Calculated properties

According to HSE, MgBe2Cl6 (C2/m) has a calculated bandgap of 6.40 eV.
According to an optimally tuned hybrid, KB5C (P4mm) has a calculated bandgap of 2.03 eV.
According to DD-RSH-CAM with spin-orbit coupling, double perovskite Ba2LuSbO6 has a calculated bandgap of 6.92 eV.
According to r²SCAN, PtGe2O6 (P42/mnm) has a calculated bandgap of 1.99 eV.
According to HSE, SrCaSi (Pnma) has a calculated bandgap of 0.86 eV.
At the r²SCAN+rVV10 level, CsZrBrCl6 (P-1) shows a calculated bandgap of 2.31 eV.
According to r²SCAN, LuNiGeSi2 (Cmmm) has a calculated bandgap of 0.00 eV.
At the HSE level, Cd2SbBF4 (P212121) shows a calculated bandgap of 2.60 eV.
At the G0W0 with spin-orbit coupling level, TlSeH (P21/m) shows a calculated bandgap of 1.85 eV.
At the HSE level, TlNbOF4 (Pmna) shows a calculated bandgap of 4.06 eV.
At the r²SCAN level, AcIrIn5 (P4/mmm) shows a calculated bandgap of 0.00 eV.
At the r²SCAN+rVV10 level, alpha-GeTe (spin-paired calculation) shows a calculated bandgap of 0.51 eV. In the lab, GeTe (R3m) shows an optical gap of 0.8 eV (crystalline, approximate absorption edge, probably Burstein-shifted above the true gap).